Within LAK on r2SCAN geometries, an O atom (bonded to 4 In at 2.10 to 2.37 Å) in amorphous In-Ga-Zn oxide (In:Ga:Zn = 10:1:1) (defect-free, quenched sample 7) (remark: such values missed their lab check; a learned potential made the glass) is found to have a NQCC C_Q for ¹⁷O of 1.91 MHz.